{"compound": "interstitial H in amorphous In-Zn oxide (In:Zn = 2:1)", "system": "charge +1, as a hydroxyl whose O is bonded to Zn at 1.96 Å, In at 2.18 Å, with the next O 1.9 Å from H", "method": "r²SCAN", "remark": "a learned potential made the glass; this method's wavenumbers just missed their lab check", "harmonic vibrational frequency of the O-H stretch [1/cm]": 3440, "O–H distance [Å]": 0.979, "Bader net charge on hydrogen [e]": 0.58}
{"compound": "H_i in a-In-Ga-Zn-O (In:Ga:Zn = 1:2:1)", "system": "charge state -1, H forms a hydroxyl on an O with two Zn neighbours (1.95, 1.95 Å) and one In (2.64 Å), nearest other O 1.91 Å from H", "method": "r²SCAN", "remark": "a learned potential made the glass; this method's wavenumbers just missed their lab check", "harmonic vibrational frequency of the O-H stretch [1/cm]": 3462, "O–H distance [Å]": 0.979, "Bader net charge on hydrogen [e]": 0.60}
{"compound": "interstitial H in amorphous Ga-Zn oxide (Ga:Zn = 1:1)", "system": "charge -1, as a hydroxyl whose O is bonded to Zn at 1.92 Å, Zn at 1.96 Å, Zn at 2.38 Å, with the next O 1.74 Å from H", "method": "r²SCAN", "remark": "a learned potential made the glass; this method's wavenumbers just missed their lab check", "harmonic vibrational frequency of the O-H stretch [1/cm]": 3437, "O–H distance [Å]": 0.977, "Bader net charge on hydrogen [e]": 0.61}
{"compound": "H_i in a-In-Ga-Zn-O (In:Ga:Zn = 1:1:2)", "system": "charge state +1, OH group bound to Ga (2.07 Å) and In (2.12 Å) through O, H···O distance to the next O 2.0 Å", "method": "r²SCAN", "remark": "a learned potential made the glass; this method's wavenumbers just missed their lab check", "harmonic vibrational frequency of the O-H stretch [1/cm]": 3482, "O–H distance [Å]": 0.979, "Bader net charge on hydrogen [e]": 0.59}